Crystal	System	Functional	Remark	Quadrupole coupling C_Q of ¹⁷O [MHz]	Field-gradient asymmetry η
amorphous In-Ga-Zn oxide (In:Ga:Zn = 3:2:1)	O atom (bonded to 3 In and 1 Zn; to 3 In without the defect; 3.82 Å from the defect) at interstitial H (charge +1; as a hydroxyl; nearest metals Zn at 2.4 Å, In at 2.6 Å, Zn at 2.8 Å, Ga at 3.2 Å and Ga at 3.4 Å)	r2SCAN	such values missed their lab check; a learned potential made the glass	-3.46	0.11